First-principles data

Q: What does HSE06 hybrid DFT give for a complex of zinc at the gallium position and lithium at an interstitial site in monoclinic gallia (lowest-energy configuration for each charge state) (remark: not checked against measurements)?
A: The relaxation volume for q = +1, E$_{F}$ at the VBM is 9.1 Å³ and the V$_{rel}$ (q = +1, E$_{F}$ = CBM) is 16.5 Å³.

Task: estimate the r²SCAN ΔSCF on r²SCAN+rVV10 geometries result for a C atom (bonded to 2 H, N and C; one of 4 alike) of intact adsorbed Zr(NEtMe)4 on clean (100) facet of the cubic polymorph of TaN (distorted structure) (0.65 nm⁻² coverage) (remark: not checked against measurements; the thin slab distorts; the surface is metastable, as it has a lower form; the slab is probably too thin, so it may be 0.4 eV off; the hole is probably overscreened in this small cell).
Answer: core-level C 1s binding-energy shift (relative to C bonded to 2 H, N and C in gaseous Zr(NEtMe)4, after adding the adsorbate-free surface's work function) -0.96 eV and final-state (screening) part of the C 1s shift (relative to C bonded to 2 H, N and C in gaseous Zr(NEtMe)4, after adding the adsorbate-free surface's work function) -2.04 eV

Task: estimate the r²SCAN+rVV10//rev-vdW-DF2 result for CH2CHNH2 adsorbed on Co/Si-terminated CoSi2(110) (remark: the same calculation in rev-vdW-DF2 missed its lab check on binding energies).
Answer: ΔG$_{ads}$ (harmonic approximation, 200 °C, 10 Pa) -0.38 eV, ΔG$_{ads}$ (harmonic approximation, 300 °C, 10 Pa) -0.09 eV and ΔG$_{ads}$ (harmonic approximation, 400 °C, 10 Pa) 0.20 eV

Task: estimate the DFT (PBEsol) result for the band of the symmetric C-H stretch of CH2 bonded to C and Ir (mixed with the antisymmetric C-H stretch of CH3 bonded to C; one mode per cell) at the reacting site after the step ZnEt2 → ZnEt* + Et* on adsorbate-free Ir(111) (simulation cell of 1.0 nm²) (remark: the product may have lower forms).
Answer: mean length of the bonds involved in the stretch 1.105 Å

Q: What does rev-vdW-DF2 give for Co(CO)$_{3}$(NO)* dissociation to Co(CO)$_{3}$* and NO* on Al–Co-terminated CoAl(110) with an adlayer of 14.3 Al atoms nm⁻² (A = 0.91 nm²) (remark: this method missed its lab check on clean surfaces' barriers; the surface itself rearranges; only an estimate, as no saddle converged; the clean surface's value is doubtful)?
A: The ΔE$_{TS}$ relative to the clean surface (gas-phase reference for both) is 0.24 eV.

Task: estimate the r²SCAN on r²SCAN+rVV10 geometries result for a surface Zr atom (bonded to 6 O, and to N of the adsorbate; 1.5 Å below the adsorbate-free surface's top heavy atom) beside intact adsorbed SiH(NMe2)3 on hydroxylated monoclinic ZrO2(-111), with 4.5 bridging OH per nm² (coverage 0.75 per nm²) (remark: a bond of the surface opens).
Answer: Bader charge on Zr in the ground state 2.64 e and final-state partial charge on Zr from Bader analysis, including the charge of the core hole 2.69 e

Q: What does DFT (PBEsol) give for the band of the W-F stretch of F bonded to W (one mode per cell) at the reacting site before the step WF5* → WF4* + F* (earlier: WF6 dissociates at its bond to F) on bare Mo(110) (1.1 nm² cell) (remark: such values missed their lab check in r2SCAN+rVV10)?
A: The vibrational frequency in the harmonic approximation is 608 cm⁻¹.

Task: estimate the r2SCAN meta-GGA result for an In atom (bonded to 4 O; to 5 O without the defect; 3.81 Å from the defect) at interstitial H (charge +1; as a hydroxyl; nearest metals Zn at 2.5 Å, In at 2.7 Å, Zn at 3.0 Å, Zn at 3.1 Å and Ga at 3.4 Å) in amorphous InGaZnO4 of low density (5.24 g/cm³) (remark: not checked against measurements; a learned potential made the glass; includes a lasting rearrangement of the glass; without the cell's charged background, about 0.2 eV higher per unit of positive charge; with the core hole its sign may differ).
Answer: In 1s binding energy shift without final-state effects, relative to the In average in the defect-free film -0.01 eV and initial-state contribution to the In 1s binding energy shift, referenced to the same atom with no defect present 0.47 eV

Q: What does HSE06 hybrid DFT give for a complex of zinc at the gallium position and a missing arsenic atom in GaAs (gallium(III) arsenide) (charge -1, spin 1/2, about Cs symmetry, nucleus: Ga with 4 As at 2.45 to 2.46 Å, 4.15 Å from the atom with the most spin) (remark: this charge is never the stable one; the isotropic part lacks core polarization)?
A: The gallium-69 contact hyperfine constant is 120 MHz and the Ga-69 dipolar hyperfine constant A$_{dip}$ (A∥ = A$_{iso}$ + 2A_dip) is 5.55 MHz.

Q: What does DFT-LDA give for planar-constrained hexagonal h-Zn$_{0.67}$Mg$_{0.33}$O doped with Zr on 2.08% of cation sites and charge-balanced by 2.08% cation vacancies (relaxed lattice parameters and positions (zero stress), one Zn$_{30}$Mg$_{16}$ZrO$_{48}$ SQS, no configurational averaging) (remark: not checked against measurements)?
A: The energy relative to the wurtzite-type (B4) structure is 25.1 meV per formula unit.

Task: estimate the r2SCAN meta-GGA result for a complex of phosphorus at the silicon position and tin at the silicon position in quartz (silicon dioxide) in P3$_{2}$21, trigonal (M$_{tot}$ = 0 μ_B at q = +1, M$_{tot}$ = 1 μ_B at q = 0).
Answer: mass-weighted displacement ΔQ between charge states +1 and 0 6.54 amu^½ Å and maximum atomic displacement between charge states +1 and 0 0.75 Å

Q: What does PBEsol on HSE06 geometries give for a complex of carbon at the oxygen position and hydrogen at an interstitial site in o-hafnium dioxide in Pca2$_{1}$, orthorhombic (charge 0, spin 1/2, on the O site with 3 Hf at a mean 2.10 Å, about C1 symmetry, nucleus: C with 1 H at 1.10 Å and 3 Hf at 2.14 to 2.29 Å, part of the defect and with the most spin) (remark: this charge is never the stable one; the electron may be partly the host's own)?
A: The ¹³C Fermi contact term a is 37.4 MHz, the dipolar ¹³C hyperfine coupling constant T (A∥ = a$_{iso}$ + 2T) is 56.6 MHz and the net spin within the atom's Voronoi cell is 0.598 electrons.

Q: What does r²SCAN+rVV10 on rescaled rev-vdW-DF2 geometries give for the Cu(110) slab with a single Rh-for-Cu substitution at 1.2 Å depth (remark: the same calculation in rev-vdW-DF2 missed its lab check on pure metals)?
A: The formation energy of substitutional Rh on the Cu site (referenced to the elemental solids) is 0.01 eV and the E$_{seg}$ (vs. equivalent site 3.7 Å deep, negative when this site is preferred) is 0.07 eV.

Q: What does harmonic transition-state theory on optB88-vdW//rev-vdW-DF2 give for the reaction CH3CH2OH* → CH3CHOH* + H* on Ru(0001) precovered with 5.9 Cl per nm² (1.02 nm² cell) (remark: the same calculation in rev-vdW-DF2 missed its lab check on clean surfaces' barriers)?
A: The log10 of the forward rate constant in s⁻¹ at 200 °C is 2.6, the log10 of the forward rate constant in s⁻¹ at 300 °C is 4.2, the log10 of the forward rate constant in s⁻¹ at 400 °C is 5.3 and the common logarithm of the rate constant of the back reaction in s⁻¹ per site, at 300 °C and unit coverages is 8.0.

Q: What does transition-state theory on rev-vdW-DF2//r²SCAN+rVV10 give for the reaction CH3* + H* → CH4(g) (recombinative desorption) at two bonded surface atoms (Ga-CH3 and Sb-H) on otherwise unpassivated GaSb(110) surface (surface supercell of 1.58 nm²) (remark: r2SCAN+rVV10 missed its lab check on barriers)?
A: The log10 of the rate constant in s⁻¹ at 400 °C is 3.7, the log10 of the rate constant in s⁻¹ at 550 °C is 5.4 and the log10 of the rate constant in s⁻¹ at 700 °C is 6.6.

Task: estimate the PBEsol on HSE06 geometries result for tungsten at the titanium position in rutile (titania) (charge 0, spin 1, about Cs symmetry, nucleus: W with 6 O at 1.87 to 1.99 Å, part of the defect, 3.61 Å from the atom with the most spin).
Answer: net spin within the atom's Voronoi cell 0.410 electrons

Q: What does r2SCAN meta-GGA give for an O atom (bonded to 3 In; 3.95 Å from the defect) at an O vacancy holding one H (charge -1; as H on metal; the missing O was bonded to 4 In; nearest metals In at 2.0 Å, In at 2.2 Å, In at 2.3 Å, In at 2.6 Å and Zn at 3.5 Å) in amorphous In-Zn oxide (In:Zn = 2:1) (remark: not checked against measurements; a learned potential made the glass; it may ionize in a larger cell; metals trap two of the electrons, and in HSE06 such forms are almost never as stable as charge +1; without the cell's charged background, about 0.2 eV higher per unit of positive charge; with the core hole its sign may differ)?
A: The O 1s binding energy shift without final-state effects, relative to the O average in the defect-free film is -0.31 eV and the initial-state contribution to the O 1s binding energy shift, referenced to the same atom with no defect present is 0.10 eV.

Task: estimate the r²SCAN+rVV10//rev-vdW-DF2 result for the reaction Ta(CH$_{3}$)$_{3}$Cl$_{2}$* → Ta(CH$_{3}$)$_{3}$Cl* + Cl* on Al-terminated Al$_{3}$Ta(110) precovered with 5.0 C$_{2}$H$_{5}$ per nm² (A = 1.4 nm²) (remark: the same calculation in rev-vdW-DF2 missed its lab check on clean surfaces' barriers; the barrier may be too high, as the path starts above the reactants' lowest state; the layer rearranges into a higher form than its reference, and a lower one may exist).
Answer: forward barrier E$_{a}$,fwd, referenced to the adsorbed reactant 1.08 eV and transition-state energy referenced to the vapour-phase reactant 0.61 eV

Q: What does transition-state theory on RPBE with r²SCAN+rVV10's prefactor give for a single Sn atom adsorbed on Rh(100) (remark: the same calculation in r2SCAN+rVV10 missed its lab check on barriers)?
A: The surface-diffusion hop rate per path, lowest-barrier direction, 25 °C is 75 s⁻¹, the surface-diffusion hop rate per path, lowest-barrier direction, 100 °C is 10000 s⁻¹, the surface-diffusion hop rate per path, lowest-barrier direction, 250 °C is 2.6e+06 s⁻¹ and the surface-diffusion hop rate per path, lowest-barrier direction, 400 °C is 5.8e+07 s⁻¹.

Task: estimate the ωB97M-V/C-PCM//B3LYP-D4 result for the reaction of Hf(OH)F$_{2}$–OHf(OH)$_{3}$ (model compound for HfO$_{2}$) with HF and the H$_{3}$O⁺ ion that cleaves the Hf–O linkage in water (1 M pre-complexed etchant, +3 explicit H2O, new metal-ligand bond forms first) (remark: this method missed its lab check; a structure keeps a stray imaginary mode; includes the metal's uptake of water; the metal may hold too few waters; forms with a further bridge, which can be much lower, were left out).
Answer: free energy of the Hf–F bond-forming transition state TS1 relative to the isolated reactants at 25 °C -190.6 kJ/mol

Task: estimate the r²SCAN on HSE06 geometries result for a complex of boron at the magnesium position and nitrogen at the oxygen position in MgO (magnesia) (charge -1, spin 1/2, about Cs symmetry, nucleus: O with 5 Mg at 1.95 to 2.05 Å, 2.81 Å from the atom with the most spin) (remark: this charge is never the stable one).
Answer: ¹⁷O quadrupolar coupling constant C$_{Q}$ 1.66 MHz and net spin within the atom's Voronoi cell 0.036 electrons

Q: What does HSE06 hybrid DFT give for a complex of sulfur at the carbon position and a missing silicon atom in 4H-carborundum (4H polytype, charge 0, spin 1, on the hexagonal site of C and the hexagonal site of Si, about Cs symmetry, nucleus: Si with 4 C at 1.82 to 1.92 Å, 3.69 Å from the atom with the most spin, mean of 2 alike)?
A: The net spin within the atom's Voronoi cell is 0.007 electrons, the atomic s spin population ρ$_{s}$ (PAW sphere) is -0.003 electrons, the net p-electron spin within the atom's projector augmented-wave sphere is -0.004 electrons and the d-orbital spin population in the atom's PAW sphere is 0.009 electrons.

Q: What does r2SCAN meta-GGA give for vacancy-mediated migration of silver in ZrB$_{2}$ (zirconium boride) in P6/mmm, hexagonal (substitutional on the Zr site, paired with V_Zr)?
A: The Bader charge of Ag in the lowest-energy configuration is 0.25 e, the magnetic moment of Ag in the lowest-energy state is 0 μB, the defect-induced volume change upon relaxation, lowest-energy state is -2.5 Å³, the shortest Ag-B distance in the lowest-energy state is 2.38 Å and the shortest Ag-Zr distance in the lowest-energy state is 2.96 Å.

Task: estimate the DFT (PBEsol) result for Pt transport along the coincidence interface of Cu(111) with TaN(0001) of WC type, Ta-terminated (4:3 heterointerface supercell, azimuthal angle 30°, misfit strain of -0.6% and -0.6% accommodated in TaN) (remark: the same calculation in r2SCAN missed its lab check; an idealized interface; may depend on the cell's width).
Answer: total activation energy for diffusion along [-101] 1.52 eV, total activation energy for diffusion along [1-21] 1.52 eV, activation energy in the easiest direction minus the bulk value -0.91 eV and effective boundary activation energy with segregation, Q$_{gb}$ + E$_{seg}$, minus the bulk activation energy (lowest-Q direction) -1.34 eV

Task: estimate the B3LYP-D4/C-PCM result for the second intermediate minimum on the reaction profile for Si–N scission by H$_{2}$PO$_{4}$⁻ in the water-solvated silicon nitride model cluster Si(NHSiH$_{3}$)(NH$_{2}$)$_{2}$-NHSiH$_{3}$ (3 further explicit waters, etchant at 1 mol/L, associative path; at this point: adduct).
Answer: interatomic distance r(Si-N) for the bond to the departing group 1.742 Å, Si-O bond length (entering group) 1.657 Å and bond angle between the newly attached and departing groups 109 °

Task: estimate the ωB97X-D3(BJ) result for the reactant complex of the gas-phase protolysis AlCl2F + HF → AlClF2 + HCl (singlet).
Answer: Al-Cl bond length (bond that breaks during the reaction) 2.08 Å, Mayer bond index of the Al-Cl bond that the reaction cleaves 1.23, H-F bond length (bond that breaks during the reaction) 0.95 Å, Mayer bond index of the H-F bond that the reaction cleaves 0.88, aluminum–fluorine distance for the bond that the reaction forms 2.01 Å and aluminum-fluorine bond order from Mayer analysis for the bond that the reaction forms 0.39

Q: What does r2SCAN meta-GGA give for an O atom (bonded to 3 Ga; 2.69 Å from the defect) at an O vacancy (charge +2; the missing O was bonded to 1 In, 1 Ga and 1 Zn; nearest metals Ga at 2.4 Å, Zn at 2.6 Å, In at 2.6 Å, Ga at 2.8 Å and Ga at 2.9 Å) in In-Ga-Zn oxide (amorphous, 1:4:1 metal atomic ratio) (remark: not checked against measurements; a learned potential made the glass; without the cell's charged background, about 0.2 eV higher per unit of positive charge; with the core hole its sign may differ)?
A: The O 1s binding energy shift without final-state effects, relative to the O average in the defect-free film is 1.03 eV and the initial-state contribution to the O 1s binding energy shift, referenced to the same atom with no defect present is 0.49 eV.

Task: estimate the r²SCAN with a full core hole result for an O atom (of a hydroxyl; neighbours Zn at 1.99 Å (which has 4 O), Zn at 2.09 Å (4 O), Zn at 2.10 Å (4 O); H at 0.968 Å; 0.97 Å from the defect) at interstitial H (charge +1; as a hydroxyl; nearest metals Zn at 2.4 Å, Zn at 2.6 Å, Zn at 2.6 Å, Zn at 3.0 Å and Ga at 3.0 Å) in amorphous Ga-Zn-O with Ga:Zn = 1:5 (smeared by 1 eV, energy axis anchored to the peak position measured for ZnO) (remark: such values missed their lab check; a learned potential made the glass).
Answer: oxygen K-edge XAS onset (0.25 Mb cross-section threshold) 533.22 eV, centroid energy of the O K-edge absorption spectrum between 528 and 548 eV 539.13 eV and position of the only O K-edge absorption peak 535.7 eV

Task: estimate the r²SCAN+rVV10 result for the etch step (*N)2(*NH)SiBr + HF(g) + H2O(g) → (*N)2(*NH)SiF + HBr(g) + H2O(g) (HF replacing Br, with H2O as the proton's relay) on β-Si$_{3}$N$_{4}$(0001) surface with 6.0 NH$_{2}$ groups and 6.0 NH groups per nm² (in-plane cell area of 1.50 nm²) (remark: not checked against measurements; a proton is already shared or passed in the adsorbed state).
Answer: ΔE$_{ads}$ of the co-adsorbed reactant pair (negative if favorable) -1.48 eV

Q: What does ωB97M-V/C-PCM//B3LYP-D4 give for the aqueous cleavage of the Si-N bond of SiF3-NHSiF3 (a cluster model of silicon nitride) by HF (3 further explicit waters, etchant at 1 mol/L, an alternative to the lowest path found, associative path) (remark: this method missed its lab check; ωB97M-V's Si-N barriers are far below those from measured etch rates)?
A: The effective activation Gibbs energy at 25 °C (maximum rise above the lowest preceding minimum, reactants included) is 29.8 kJ/mol.

Q: What does rev-vdW-DF2 on r²SCAN+rVV10 geometries give for the reaction La-O + H2 → La-H + H-O of one molecule with one La-O bond in La$_{2}$O$_{3}$ (amorphous) (single 2.44 Å bond chosen for low E$_{TS}$, 6 O around the attacked La and 4 La around the leaving O, whose other bonds make 90°, 119° and 137° with this one) (remark: not checked against measurements; a learned potential made the glass; the search is unsure in glasses with a metal)?
A: The reactant complex energy with respect to the isolated molecule and the empty glass is 0.06 eV.

Q: What does LAK with a full core hole on r²SCAN geometries give for an O atom (neighbours Ga at 1.88 Å (which has 5 O), Ga at 1.97 Å (5 O), In at 2.14 Å (6 O), In at 2.26 Å (6 O)) in amorphous In-Ga-Zn oxide (In:Ga:Zn = 2:3:1) (defect-free, quenched sample 3, 1 eV broadening, energy scale calibrated to ZnO's measured peak) (remark: not checked against measurements; a learned potential made the glass)?
A: The O K-edge σ$_{abs}$ at peak 1 of 3 is 1.12 Mb, the O K-edge XAS intensity at the top of peak 2 of 3 (as a cross section) is 0.82 Mb and the O K-edge absorption cross section at the 3rd of 3 peaks is 0.65 Mb.